MFM capacitor at V = 0 (film: Pca21 Hf<sub>0.5</sub>Zr<sub>0.5</sub>O<sub>2</sub> (001), both electrodes: W (110)), 8 cation planes thick, ordered alloy, bcc W strained to fit the film, abrupt single-domain model, polarization counted from cubic fluorite, with 1 O removed for each outermost cation at its top interface, polarized away from the top interface / r²SCAN+rVV10 (remark: not checked against measurements) / zero-field out-of-plane polarisation of the structure at the film centre, referenced to the cubic fluorite phase 60.0 μC/cm2 / displacement field D in the middle of the film 61.0 μC/cm2 / strain normal to the interface at the film's mid-thickness, taking bulk with the same in-plane lattice as zero -0.3 % / bulk ⟨Δz⟩ (mean out-of-plane polar cation–anion offset) 0.29 angstrom
NiAl(110) with 1.1 Br per nm² on its terrace, etch step *AlBr + *Br → AlBr2(g) (the Al is an adatom, and takes Br from the terrace), 0.92 nm² cell / r²SCAN+rVV10 (remark: not checked against measurements; a higher saddle may lie on the way) / activation energy barrier 0.18 eV / E<sub>a</sub>,rev (from the adsorbed products) 0.29 eV
V_O + Cl near the interface of a-Al<sub>2</sub>O<sub>3</sub> on a-InGaZnO<sub>4</sub>, 1.2 Å from interface 1 on the amorphous Al<sub>2</sub>O<sub>3</sub> side / HISS (remark: one site in one model; includes a wider rearrangement of the stack; a lower structure may be missing; not checked against measurements) / binding energy E<sub>b</sub> referenced to an isolated Cl atom, positive for a bound state, for the Fermi level at the valence band maximum of amorphous InGaZnO<sub>4</sub> -0.69 eV / dissociation energy for release of a free Cl atom, E<sub>F</sub> at midgap of a-InGaZnO<sub>4</sub> 1.09 eV / binding energy E<sub>b</sub> referenced to an isolated Cl atom, positive for a bound state, for the Fermi level at the conduction band minimum of amorphous InGaZnO<sub>4</sub> 2.86 eV
P substitution for Si at the (112)[1-10] symmetric tilt GB in C11b-type WSi<sub>2</sub>, solute coverage of one atom per 0.82 nm² / RPBE (remark: not checked against measurements) / Rice-Wang strengthening energy per solute atom (positive = strengthening, negative = embrittling), solute in its most stable site on either fracture surface -0.43 eV